Computed values

Within DFT (PBE), monoclinic YAlSc2In2N6 (C2, no. 5) is found to have an energy of mixing from YScInN3 and AlScInN3 in the Imm2 structure of 18.60 meV/atom.